Calculated properties

Crystal; Symmetry; Case; Method; Remark; Result
orthorhombic NbCoPd; Imm2; -; PBEsol; -; bulk modulus B0 213 GPa
hexagonal ZnWN2; P6_3/mmc; (10-10) biaxial strain, ε = -2.25%; PBEsol; -; calculated minimum direct energy gap 1.728 eV
tetragonal PtAl5; I4/mcm; -; PET-MAD-S 1.6 (machine-learned potential); -; V/N 16.5 A^3/atom
orthorhombic AlAsO4; Cmcm; -; PBEsol; -; calculated electronic band gap 2.71 eV
rhombohedral AlB4P3As2; R3m; -; revPBE0; -; calculated electronic band gap 1.61 eV
monoclinic Na2Hf2O5; C2/m; +1.5% strain applied along the [100] axis; PBEsol; without LO-TO splitting; highest phonon wavenumber at q = 0 (without LO–TO splitting) 800 cm^-1
Pd4Te7Se; P3m1; -; PBEsol; -; V/N 23.3 A^3/atom
tetragonal Pb2ClF5; I4mm; -; optPBE-vdW; without LO-TO splitting; highest phonon wavenumber at q = 0 (without LO–TO splitting) 455 cm^-1